Computed values

## ZrFeNi glass (atomic ratio Zr:Fe:Ni = 55:36:9)
r2SCAN meta-GGA results
remark: a learned potential made the glass
density: 7.073 g/cm³
mean coordination: 12.3
mean bond length: 2.931 Å
formation energy: 0.0250 eV/atom

## amorphous Ta–Hf–Si–Zr–O (16.5 at.% Ta, 9.5 at.% Hf, 2.8 at.% Si, 1.8 at.% Zr and 69.4 at.% O)
r2SCAN+rVV10 results
remark: a learned potential made the glass
density: 7.633 g/cm³
Young's modulus: 96.2 GPa
mean coordination of the cations: 5.80
mean bond length: 2.004 Å
formation energy: -3.24 eV/atom

## amorphous Hf–Ti–Al–Zr–O (24 at.% Hf, 4.7 at.% Ti, 3 at.% Al, 2 at.% Zr and 66.2 at.% O)
r2SCAN+rVV10 results
remark: a learned potential made the glass
density: 8.078 g/cm³
Young's modulus: 152 GPa
mean coordination of the cations: 6.23
mean bond length: 2.072 Å
formation energy: -3.62 eV/atom

## amorphous Ge30Se51Te19
r2SCAN+rVV10 results
remark: a learned potential made the glass
density: 4.474 g/cm³
Young's modulus: 14.9 GPa
mean coordination: 2.61
mean bond length: 2.452 Å
formation energy: -0.132 eV/atom

## amorphous Hf–Si–O–N (24.6 at.% Hf, 13.2 at.% Si, 35.5 at.% O and 26.7 at.% N)
r2SCAN+rVV10 results
remark: a learned potential made the glass
density: 7.653 g/cm³
Young's modulus: 151 GPa
mean coordination of the cations: 5.28
mean bond length: 2.019 Å
formation energy: -2.55 eV/atom

## amorphous Ti–Si–Te–O (20 at.% Ti, 11 at.% Si, 2.3 at.% Te and 66.7 at.% O)
r2SCAN+rVV10 results
remark: a learned potential made the glass
density: 3.390 g/cm³
Young's modulus: 76.6 GPa
mean coordination of the cations: 4.67
mean bond length: 1.814 Å
formation energy: -3.01 eV/atom

## amorphous Si–B–Al–O–N (28.7 at.% Si, 8 at.% B, 3.2 at.% Al, 32.5 at.% O and 27.7 at.% N)
r2SCAN+rVV10 results
remark: a learned potential made the glass
density: 2.588 g/cm³
Young's modulus: 133 GPa
mean coordination of the cations: 3.78
mean bond length: 1.655 Å
formation energy: -1.95 eV/atom

## amorphous Ge59W22Hf19 oxide
r2SCAN+rVV10 results
remark: a learned potential made the glass
density: 4.981 g/cm³
Young's modulus: 48.1 GPa
mean coordination of the cations: 4.59
mean bond length: 1.852 Å
formation energy: -2.18 eV/atom

## amorphous Ta–Hf–O (18.5 at.% Ta, 11.8 at.% Hf and 69.7 at.% O)
r2SCAN+rVV10 results
remark: a learned potential made the glass
density: 8.014 g/cm³
Young's modulus: 109 GPa
mean coordination of the cations: 5.90
mean bond length: 2.020 Å
formation energy: -3.26 eV/atom

## amorphous Bi–Pb–O (26.5 at.% Bi, 16.9 at.% Pb and 56.6 at.% O)
r2SCAN+rVV10 results
remark: a learned potential made the glass
density: 8.443 g/cm³
Young's modulus: 33.2 GPa
mean coordination of the cations: 4.43
mean bond length: 2.269 Å
formation energy: -1.24 eV/atom

## amorphous Hf–Ta–O (21.2 at.% Hf, 10.4 at.% Ta and 68.4 at.% O)
r2SCAN+rVV10 results
remark: a learned potential made the glass
density: 9.058 g/cm³
Young's modulus: 141 GPa
mean coordination of the cations: 6.34
mean bond length: 2.076 Å
formation energy: -3.48 eV/atom

## amorphous Sn73Ge16Ga11 oxide
r2SCAN+rVV10 results
remark: a learned potential made the glass
density: 6.169 g/cm³
Young's modulus: 118 GPa
mean coordination of the cations: 5.60
mean bond length: 2.021 Å
formation energy: -1.75 eV/atom

## amorphous Hf47Zr42Ti11 oxide
r2SCAN+rVV10 results
remark: a learned potential made the glass
density: 7.407 g/cm³
Young's modulus: 146 GPa
mean coordination of the cations: 6.50
mean bond length: 2.106 Å
formation energy: -3.66 eV/atom

## amorphous Fe55Co23Hf11Ni11
r2SCAN meta-GGA results
remark: a learned potential made the glass
density: 9.262 g/cm³
mean coordination: 12.6
mean bond length: 2.620 Å
formation energy: 0.00549 eV/atom

## amorphous Al–Hf–O–N (21.8 at.% Al, 19.3 at.% Hf, 34.2 at.% O and 24.7 at.% N)
r2SCAN+rVV10 results
remark: a learned potential made the glass
density: 6.899 g/cm³
Young's modulus: 172 GPa
mean coordination of the cations: 5.06
mean bond length: 2.005 Å
formation energy: -2.59 eV/atom

## amorphous Hf–Si–O–N (23.1 at.% Hf, 14.1 at.% Si, 39.6 at.% O and 23.2 at.% N)
r2SCAN+rVV10 results
remark: a learned potential made the glass
density: 7.307 g/cm³
Young's modulus: 143 GPa
mean coordination of the cations: 5.23
mean bond length: 2.001 Å
formation energy: -2.65 eV/atom

## ZrTiTaSi glass (atomic ratio Zr:Ti:Ta:Si = 39:21:13:27)
r2SCAN meta-GGA results
remark: a learned potential made the glass
density: 6.836 g/cm³
mean coordination: 12.0
mean bond length: 2.982 Å
formation energy: -0.377 eV/atom

## amorphous In79Sn21 oxide
r2SCAN+rVV10 results
remark: a learned potential made the glass
density: 6.768 g/cm³
Young's modulus: 104 GPa
mean coordination of the cations: 5.67
mean bond length: 2.137 Å
formation energy: -1.77 eV/atom

## amorphous Ge27Te40Se33
r2SCAN+rVV10 results
remark: a learned potential made the glass
density: 4.875 g/cm³
Young's modulus: 19.1 GPa
mean coordination: 2.58
mean bond length: 2.537 Å
formation energy: -0.0581 eV/atom

## amorphous Al37Si37Zr15B11 oxynitride with 33% N
r2SCAN+rVV10 results
remark: a learned potential made the glass
density: 3.289 g/cm³
Young's modulus: 139 GPa
mean coordination of the cations: 4.32
mean bond length: 1.816 Å
formation energy: -2.43 eV/atom

## amorphous Hf42Al29Zr20La9 oxynitride with 13% N
r2SCAN+rVV10 results
remark: a learned potential made the glass
density: 6.821 g/cm³
Young's modulus: 129 GPa
mean coordination of the cations: 5.71
mean bond length: 2.094 Å
formation energy: -3.29 eV/atom

## amorphous Si–B–O–N (31.1 at.% Si, 7.3 at.% B, 38.8 at.% O and 22.8 at.% N)
r2SCAN+rVV10 results
remark: a learned potential made the glass
density: 2.407 g/cm³
Young's modulus: 104 GPa
mean coordination of the cations: 3.78
mean bond length: 1.635 Å
formation energy: -2.08 eV/atom

## ZrTiCoSi glass (atomic ratio Zr:Ti:Co:Si = 39:21:13:27)
r2SCAN meta-GGA results
remark: a learned potential made the glass
density: 5.791 g/cm³
mean coordination: 12.1
mean bond length: 2.923 Å
formation energy: -0.464 eV/atom

## amorphous Fe83P17
r2SCAN meta-GGA results
remark: a learned potential made the glass
density: 7.198 g/cm³
mean coordination: 12.4
mean bond length: 2.574 Å
formation energy: -0.0738 eV/atom

## amorphous Sn–Zn–Si–In–O (25.3 at.% Sn, 4.6 at.% Zn, 3.5 at.% Si, 1.8 at.% In and 64.9 at.% O)
r2SCAN+rVV10 results
remark: a learned potential made the glass
density: 6.012 g/cm³
Young's modulus: 113 GPa
mean coordination of the cations: 5.44
mean bond length: 2.032 Å
formation energy: -1.83 eV/atom

## amorphous Ti–Ta–O (15.7 at.% Ti, 15.1 at.% Ta and 69.2 at.% O)
r2SCAN+rVV10 results
remark: a learned potential made the glass
density: 6.017 g/cm³
Young's modulus: 103 GPa
mean coordination of the cations: 5.67
mean bond length: 1.951 Å
formation energy: -3.14 eV/atom

## amorphous Fe70P25Co5
r2SCAN meta-GGA results
remark: a learned potential made the glass
density: 7.087 g/cm³
mean coordination: 12.0
mean bond length: 2.544 Å
formation energy: -0.161 eV/atom

## amorphous In–Sn–Ga–O (24.4 at.% In, 9.2 at.% Sn, 4.6 at.% Ga and 61.8 at.% O)
r2SCAN+rVV10 results
remark: a learned potential made the glass
density: 6.658 g/cm³
Young's modulus: 114 GPa
mean coordination of the cations: 5.54
mean bond length: 2.107 Å
formation energy: -1.80 eV/atom

## amorphous Hf–Zr–Si–O–N (27.8 at.% Hf, 4.3 at.% Zr, 3.6 at.% Si, 50.9 at.% O and 13.5 at.% N)
r2SCAN+rVV10 results
remark: a learned potential made the glass
density: 8.601 g/cm³
Young's modulus: 151 GPa
mean coordination of the cations: 5.98
mean bond length: 2.096 Å
formation energy: -3.18 eV/atom

## amorphous In–Ga–Sn–O (26 at.% In, 10.2 at.% Ga, 3.1 at.% Sn and 60.6 at.% O)
r2SCAN+rVV10 results
remark: a learned potential made the glass
density: 6.506 g/cm³
Young's modulus: 106 GPa
mean coordination of the cations: 5.45
mean bond length: 2.094 Å
formation energy: -1.84 eV/atom

## amorphous Al–Mg–Si–O (22 at.% Al, 11.4 at.% Mg, 7.3 at.% Si and 59.2 at.% O)
r2SCAN+rVV10 results
remark: a learned potential made the glass
density: 2.967 g/cm³
Young's modulus: 120 GPa
mean coordination of the cations: 4.48
mean bond length: 1.839 Å
formation energy: -3.11 eV/atom

## amorphous W52B40Hf8
r2SCAN meta-GGA results
remark: a learned potential made the glass
density: 15.12 g/cm³
mean coordination: 11.1
mean bond length: 2.603 Å
formation energy: -0.0522 eV/atom